First-principles data

BEEF-vdW gives ordered ScTe$_{0.5}$S$_{0.5}$ [R3m, #160] (+2% biaxial strain parallel to (11-20)) an average v$_{F}$ of 2.525 10⁵ m/s, a strain energy per atom of 8.037 meV per atom and an avg. in-plane stress (+ = tension) of 3.000 GPa.